First-principles data

1. Ru15IrSi16 (space group Fm-3m, cubic): a learned potential, at 300 K with vibrations, on a structure that the potential relaxed and DFT didn't volume at 300 K from a machine-learned potential including vibrational effects 12.44 Å³/atom